Simulation summary

At the r2SCAN level, hexagonal HfN (P6₃/mmc, #194) shows a formation enthalpy of -1.9 eV per atom. Experimentally, HfN (B1, Fm-3m) has a formation enthalpy of -88.2 kcal/mol (298 K).

At the r2SCAN level, monoclinic K₂Nb₄O₁₁ (Cm, #8) shows a formation enthalpy of -2.8 eV per atom.

At the r²SCAN+rVV10 level, monoclinic Cs₂TeSe₄ (C2/m, #12) shows a formation enthalpy of -0.8 eV per atom.

According to r2SCAN, NbCoB (Pnma) has a formation enthalpy of -0.5 eV per atom.

At the r²SCAN+rVV10 level, monoclinic LaMg₂I₇ (C2/m, #12) shows a formation enthalpy of -1.4 eV per atom.

According to PBE, hexagonal Ba₄CdGe₆ (P6̄m2, #187) has a formation enthalpy of -0.5 eV per atom.

According to r²SCAN+rVV10, monoclinic BaTi₃O₆ (C2/m, #12) has a formation enthalpy of -3.3 eV per atom.

According to r2SCAN, cubic NbZn₂ (Fd3̄m, #227) has a formation enthalpy of -0.2 eV per atom.

At the PBEsol level, tetragonal BaIr₂P₂ (I4/mmm, #139) shows a formation enthalpy of -0.9 eV per atom.

At the r2SCAN level, BaBeGeO4 (P3) shows a formation enthalpy of -2.6 eV per atom.

According to r2SCAN, orthorhombic RbAlSiO₄ (Pna2₁, #33) has a formation enthalpy of -3.0 eV per atom.

At the r2SCAN level, monoclinic RuP₈ (C2/m, #12) shows a formation enthalpy of -0.2 eV per atom.

At the r2SCAN level, monoclinic Rb₅TaCu₂P₄ (P2₁/c, #14) shows a formation enthalpy of -0.5 eV per atom.

At the r2SCAN level, Bi2CdHfO6 (R3) shows a formation enthalpy of -2.0 eV per atom.

At the r2SCAN level, orthorhombic K₂Bi₂Ta₂WO₁₂ (Ama2, #40) shows a formation enthalpy of -2.4 eV per atom.

At the HSE06 level, orthorhombic Ni₃MnO₄ (Cmmm, #65) shows a formation enthalpy of -1.6 eV per atom.